Computed values

MnFeCo4Ni2 (P3m1) (+2% biaxial strain in the (0001) plane, other dimensions held) was studied in DFT (PBEsol), where its computed band gap equals 0.00 eV. Sc2BiNiO6 (R3) was studied in MACE-MPA-0 (machine-learned potential), where its shear modulus (Hill average) equals 62.12 GPa, its Young's modulus (Hill average) equals 164.1 GPa, its elastic constant C11 equals 246.3 GPa, its elastic constant C12 equals 128.3 GPa, its elastic constant C13 equals 105.4 GPa and its elastic constant C33 equals 211.1 GPa. MoAg (P21/m) was studied in PW91 (remark: doubtful), where its mean Fermi velocity equals 4.708 10⁵ m/s. Within DFT (PBE), Al7PAs6 (Imm2) is found to have a computed smallest direct gap of 1.448 eV. Within MACE-MPA-0 (machine-learned potential), TaNb7C4N4 (C2) is found to have a bulk modulus of 327 GPa. Within vdW-DF-C09, 2H-stannic sulfide is found to have a volume of 22.5 Å³ per atom. V3C2F (P-4m2) (-2.4% biaxial strain in the (001) plane) was studied in DFT (PBE), where its density of states within about 0.2 eV of the Fermi level equals 0.830 states/eV per atom, its spin polarisation near the Fermi level equals 16.87 %, its largest spin moment on one atom equals 0.525 μB and its mean in-plane stress, positive in tension equals -7.526 GPa. MgZnSeTe (R3m) was studied in DFT (PBEsol) (remark: without LO-TO splitting), where its top optical phonon equals 256 cm⁻¹. PbCdSSe (P3m1) (+0.5% uniaxial deformation along [11-20]) was studied in PET-MAD-S 1.6 (machine-learned potential), where its volume equals 25.0 Å³ per atom. Within WC, GdPt3 (Pm-3m) is found to have a net moment of 1.76 μB per atom. Rb2WI6 (Fm-3m) was studied in DFT (PBEsol), where its energy of formation equals -0.90 eV per atom. Within DFT (PBEsol), NbAl (Cmmm) is found to have a density of states within about 0.2 eV of the Fermi level of 0.458 states/eV per atom, a mean Fermi velocity of 5.360 10⁵ m/s, a shear modulus (Hill average) of 76.00 GPa, a Young's modulus (Hill average) of 195.3 GPa, a Poisson's ratio (Hill average) of 0.285 and a longitudinal speed of sound in a polycrystal of 6.472 km/s. Within DFT (r2SCAN), a free-standing 2D crystal of SbGaSe2Te (remark: doubtful) is found to have an ionization potential of 4.44 eV. Within vdW-DF2, Ba2CaWS6 (I4/m) (ε_biax = +2% in the (100) plane) is found to have a volume of 27.6 Å³ per atom. FeNi3B2 (Fmm2) was studied in SevenNet-l3i5 (machine-learned potential), where its energy of formation equals -0.30 eV per atom. Within DFT (PBEsol), CoCuAl3 (I4mm) (ε_biax = -1% in the (001) plane) is found to have a volume of 12.8 Å³ per atom.